Calculated properties

- Si(100)-(2×1), with one H on each dimer atom, C atom (in CH3; bonded to 3 H, and to Si of the surface; one of 2 alike) of reacted InMe3 (split into CH3In (on Si) and 2 × CH3 (on Si)), coverage 0.85 per nm²: r2SCAN ΔSCF on r2SCAN+rVV10 geometries (remark: its lab check passed, but had no case like this; other products may be lower) C 1s core ionization energy (relative to the vacuum level of the surface with no adsorbate, calibrated using one experimental peak) 288.92 eV